| Formula | Theory | Interfacial energy [J/m^2] |
|---|---|---|
| film of Pt$_2$Si on Si(001), with F segregation | DFT (r2SCAN) | -0.10 |
| film of TaPd$_2$ on H-terminated diamond(001) | DFT (r2SCAN) | 1.87 |
| film of Hf on 3C-SiC(110) | DFT (r2SCAN) | 0.54 |
| film of Y$_2$Au on diamond(001) | DFT (r2SCAN) | 2.80 |
| film of Bi on Si(110) | DFT (r2SCAN) | 0.64 |
| film of ScIn$_3$ on AlGaN$_2$(000$\bar{1}$) | DFT (r2SCAN) | 0.38 |
| film of YSn$_3$ on 3C-SiC(001) | DFT (r2SCAN) | 1.55 |
| film of Y$_5$Ge$_3$ on O-terminated diamond(110) | DFT (r2SCAN) | -4.49 |
| film of TiGa$_3$ on 6H-SiC(0001) | DFT (r2SCAN) | 1.58 |
| film of α-FeSi$_2$ on GaP(110) | DFT (r2SCAN) | 1.87 |
| film of TiC on α-Ga$_2$O$_3$(11$\bar{2}$0) | DFT (r2SCAN) | -2.45 |
| Mo2S3 on 3C-SiC(001) | DFT (r2SCAN) | 0.86 |
| film of CrP$_2$ on SiGe(001) | DFT (r2SCAN) | 1.14 |
| film of Lu$_5$Si$_3$ on InAs(001) | DFT (r2SCAN) | -1.08 |
| TiSi2 on c-BN(001) | DFT (r2SCAN) | 3.75 |
| film of Hf$_5$Sn$_3$ on ZnO(0001) | DFT (r2SCAN) | -2.61 |